Computed values

According to r2SCAN+rVV10+SOC, Mg2Zn3S4Te (R3m) (ε_biax = -1.5% in the (0001) plane) has an energy difference ΔE with respect to the unstrained lattice of 3.936 meV per atom and a mean in-plane stress (negative in compression) of -1.929 GPa.

At the r2SCAN+D3(BJ) level, Mo2S2SeTe (Cm) (-2% biaxial strain in the (100) plane) shows an energy difference ΔE with respect to the unstrained lattice of 11.94 meV per atom and a mean in-plane stress (negative in compression) of -4.879 GPa.

At the PET-OMat-S (machine-learned potential) level, inverse perovskite Ti3InN (ε_biax = +2% in the (001) plane, all other strains zero) shows an energy difference ΔE with respect to the unstrained lattice of 10.13 meV per atom and a mean in-plane stress (negative in compression) of 5.299 GPa.

At the PET-OMat-S (machine-learned potential) level, gold bismuth sulfide (AuBiS2) (R-3m) (ε_biax = -1.5% in the (0001) plane) shows an energy difference ΔE with respect to the unstrained lattice of 1.769 meV per atom and a mean in-plane stress (negative in compression) of -0.650 GPa.

According to GAM, yttrium aluminum oxide (YAlO3) (P3m1) (ε_biax = -1% in the (0001) plane) has an energy difference ΔE with respect to the unstrained lattice of 2.522 meV per atom and a mean in-plane stress (negative in compression) of -3.119 GPa.

At the r2SCAN+rVV10 level, Ga3Al2P2Sb3 (R3m) (+4.5% shear deformation between [11-20] and [1-100]) shows an energy difference ΔE with respect to the unstrained lattice of 6.946 meV per atom and a shear component of the stress tensor of 1.972 GPa.

At the Tersoff (force field) level, Ge5Si (P3m1) (+0.8% [0001] uniaxial strain) shows an energy difference ΔE with respect to the unstrained lattice of 0.687 meV per atom and a σ_uniaxial (tensile > 0) of 1.242 GPa.

According to r²SCAN, open-framework Si (Si24) (Cmcm) (+1% biaxial strain in the (010) plane, other dimensions held) has an energy difference ΔE with respect to the unstrained lattice of 2.650 meV per atom and a mean in-plane stress (negative in compression) of 1.912 GPa.

At the r2SCAN+D3(BJ) level, calcium magnesium selenide (CaMg3Se4) (Cm) (uniaxially strained by -3.6% along [010], zero transverse strain) shows an energy difference ΔE with respect to the unstrained lattice of 7.644 meV per atom and a σ_uniaxial (tensile > 0) of -2.493 GPa.

According to GGA-PBEsol, magnesium cadmium sulfide (Mg2Cd3S5) (R3m) (ε_biax = +1.5% in the (0001) plane) has an energy difference ΔE with respect to the unstrained lattice of 3.335 meV per atom and a mean in-plane stress (negative in compression) of 1.486 GPa.

At the MACE-MPA-0 (machine-learned potential) level, Sc5C3N (P63mc) (+3% shear deformation between [0001] and [1-100]) shows an energy difference ΔE with respect to the unstrained lattice of 3.021 meV per atom and a shear component of the stress tensor of 2.126 GPa.

According to GGA-PBEsol, magnesium zinc sulfide (MgZnS2) (P3m1) (+3% [1-100] uniaxial strain) has an energy difference ΔE with respect to the unstrained lattice of 3.962 meV per atom and a σ_uniaxial (tensile > 0) of 2.061 GPa.